Simulation summary

tetragonal Ge$_{2}$HfNi (No. 129) was studied in MACE-MPA-0 (machine-learned potential), where its volume equals 16.1 Å³ per atom.
Within MACE-MPA-0 (machine-learned potential), hexagonal Al$_{3}$CrLa$_{2}$ (No. 194) is found to have a volume of 22.1 Å³ per atom.
Within r2SCAN, tetragonal Cu$_{2}$FePt (No. 119) is found to have a volume of 12.8 Å³ per atom.
Y4Ni2Si3Ge (Cm) was studied in PBEsol, where its volume equals 18.6 Å³ per atom.
Within PBEsol, TaNb3S8 (Immm) is found to have a volume of 19.8 Å³ per atom.
Within PET-OMat-S (machine-learned potential), cubic FeGeRuTi (No. 216) is found to have a volume of 13.2 Å³ per atom.
tetragonal CoMnS$_{2}$ (No. 115) was studied in rev-vdW-DF2, where its volume equals 16.1 Å³ per atom.
Within HSE06, TaNb2Ge6 (C222) is found to have a volume of 16.0 Å³ per atom.
Within r2SCAN, tetragonal Ag$_{5}$Au$_{3}$ (No. 119) is found to have a volume of 17.3 Å³ per atom.
rhombohedral Ag$_{3}$PtSr$_{12}$ (No. 148) was studied in PBEsol, where its volume equals 43.9 Å³ per atom.
orthorhombic Al$_{3}$CoHfNi$_{2}$Zr$_{2}$ (No. 38) was studied in BLYP, where its volume equals 16.4 Å³ per atom.
Within PBEsol, CaMgInZn4 (I-4m2) is found to have a volume of 18.8 Å³ per atom.